Simulation summary

compound  symmetry  case  theory  density of states within about 0.4 eV of the Fermi energy [states/eV per atom]
Cu4Al3  R-3  neutral H interstitial, 28-atom cell  DFT-PBEsol  0.223